PbBi2TeO8 (Cmmm)
functional: r²SCAN
number of 2p electrons per oxygen atom in filled states: 5.0
centroid of the occupied O 2p PDOS (E$_{VBM}$ = 0): -3.45 eV

C$_{6}$H$_{14}$Cl$_{2}$N$_{2}$O$_{2}$Zn (P$\bar{1}$)
functional: r²SCAN+rVV10
number of 2p electrons per carbon atom in filled states: 2.9
centroid of the occupied C 2p PDOS (E$_{VBM}$ = 0): -4.20 eV
number of 2p electrons per oxygen atom in filled states: 4.4
centroid of the occupied O 2p PDOS (E$_{VBM}$ = 0): -3.99 eV
number of 3p electrons per chlorine atom in filled states: 5.7
centroid of the occupied Cl 3p PDOS (E$_{VBM}$ = 0): -1.22 eV

rhodium palladium silicide Rh$_{2}$PdSi (P4/mmm)
functional: r²SCAN
number of 4d electrons per rhodium atom in filled states: 8.4
mean energy of the filled rhodium 4d states measured from the Fermi level: -3.04 eV
number of 4d electrons per palladium atom in filled states: 9.3
mean energy of the filled palladium 4d states measured from the Fermi level: -2.49 eV
number of 3p electrons per silicon atom in filled states: 2.5
mean energy of the filled silicon 3p states measured from the Fermi level: -5.38 eV

lanthanum aluminum vanadium selenide La$_{3}$AlVSe$_{7}$ (P6$_{3}$)
functional: r²SCAN+rVV10
number of 5d electrons per lanthanum atom in filled states: 1.8
number of 4f electrons per lanthanum atom in filled states: 0.2
centroid of the occupied La 4f PDOS (E$_{VBM}$ = 0): -2.07 eV
number of 3p electrons per aluminum atom in filled states: 1.6
number of 3d electrons per vanadium atom in filled states: 3.8
centroid of the occupied V 3d PDOS (E$_{VBM}$ = 0): -1.10 eV

Y$_{3}$MgIr$_{2}$PtZn$_{2}$ (Amm2)
functional: r²SCAN
number of 3d electrons per zinc atom in filled states: 10
mean energy of the filled zinc 3d states measured from the Fermi level: -7.28 eV

La-Pd-Ga compound LaPd$_{3}$Ga$_{2}$ (P6/mmm)
functional: r²SCAN
number of 4s electrons per gallium atom in filled states: 1.1
mean energy of the filled gallium 4s states measured from the Fermi level: -7.14 eV
number of 4p electrons per gallium atom in filled states: 2.1
mean energy of the filled gallium 4p states measured from the Fermi level: -3.42 eV

Y13Mg2 (P-1)
functional: r²SCAN
number of 4d electrons per yttrium atom in filled states: 2.1
mean energy of the filled yttrium 4d states measured from the Fermi level: -0.95 eV

RbAuBr2Cl (I4/mmm)
functional: r²SCAN+rVV10
number of 4p electrons per rubidium atom in filled states: 6.0
centroid of the occupied Rb 4p PDOS (E$_{VBM}$ = 0): -10.46 eV
number of 5d electrons per gold atom in filled states: 9.4
centroid of the occupied Au 5d PDOS (E$_{VBM}$ = 0): -3.65 eV
number of 4p electrons per bromine atom in filled states: 5.4
centroid of the occupied Br 4p PDOS (E$_{VBM}$ = 0): -2.64 eV

Mg5TeSe4 (I-4m2)
functional: r²SCAN+rVV10
number of 5s electrons per tellurium atom in filled states: 1.8
centroid of the occupied Te 5s PDOS (E$_{VBM}$ = 0): -9.97 eV
number of 5p electrons per tellurium atom in filled states: 5.4
centroid of the occupied Te 5p PDOS (E$_{VBM}$ = 0): -1.43 eV
number of 4p electrons per selenium atom in filled states: 5.4
centroid of the occupied Se 4p PDOS (E$_{VBM}$ = 0): -2.11 eV

europium indium antimonide Eu$_{5}$In$_{2}$Sb$_{6}$ (Pbam)
functional: r²SCAN+rVV10
number of 5d electrons per europium atom in filled states: 1.5
number of 4f electrons per europium atom in filled states: 6.9
mean energy of the filled europium 4f states measured from the Fermi level: -0.36 eV
number of 5s electrons per indium atom in filled states: 1.1
mean energy of the filled indium 5s states measured from the Fermi level: -6.60 eV
number of 5p electrons per indium atom in filled states: 1.9

CuSb2F12 (P-1)
functional: r²SCAN+U+rVV10
number of 3d electrons per copper atom in filled states: 9.0
centroid of the occupied Cu 3d PDOS (E$_{VBM}$ = 0): -2.68 eV
number of 5s electrons per antimony atom in filled states: 0.6
centroid of the occupied Sb 5s PDOS (E$_{VBM}$ = 0): -7.57 eV
number of 5p electrons per antimony atom in filled states: 0.8
centroid of the occupied Sb 5p PDOS (E$_{VBM}$ = 0): -4.14 eV

Sc$_{4}$SnGeN (Cmcm)
functional: r²SCAN
number of 4s electrons per germanium atom in filled states: 1.5
mean energy of the filled germanium 4s states measured from the Fermi level: -8.72 eV
number of 4p electrons per germanium atom in filled states: 3.5
mean energy of the filled germanium 4p states measured from the Fermi level: -2.40 eV
number of 2p electrons per nitrogen atom in filled states: 4.2
mean energy of the filled nitrogen 2p states measured from the Fermi level: -4.68 eV